Calculated properties

bare rutile GeO2(110), reaction Ge* + WF6(g) → [1 W in Ge's place, with 2 F adsorbed]* + GeF4(g) at a top Ge atom (originally bonded to 5 O), 1.43 nm² cell by r2SCAN+rVV10 (remark: not checked against measurements; sensitive to the slab's thickness) → energy change of the conversion reaction -0.73 eV
adsorbate-free Sc2O3(111) (bixbyite), reaction Sc* + WCl6(g) → [1 W in Sc's place, with 3 Cl adsorbed]* + ScCl3(g) at a top Sc atom (originally bonded to 5 O), 1.67 nm² cell by ωB97M-V//r2SCAN+rVV10 (remark: not checked against measurements) → energy change of the conversion reaction -5.98 eV
clean (100) surface of MgO, reaction Mg* + Zn(CH3)2(g) → [1 Zn in Mg's place]* + Mg(CH3)2(g) at a top Mg atom (originally bonded to 5 O), 1.41 nm² cell by r2SCAN+rVV10 (remark: not checked against measurements) → energy change of the conversion reaction 2.96 eV
pristine hexagonal La2O3(0001), reaction La* + TaCl5(g) → [1 Ta in La's place, with 2 Cl adsorbed]* + LaCl3(g) at a top La atom (originally bonded to 6 O), 1.20 nm² cell by RPBE//r2SCAN+rVV10 (remark: not checked against measurements) → energy change of the conversion reaction -2.81 eV
bare CuO(111), reaction Cu* + BF3(g) → [1 B in Cu's place, with 1 F adsorbed]* + CuF2(g) at a top Cu atom (originally bonded to 3 O), 1.39 nm² cell by RPBE//r2SCAN+rVV10 (remark: not checked against measurements; its electronic state is in doubt; r2SCAN+rVV10 distorts this crystal's cell) → energy change of the conversion reaction 2.58 eV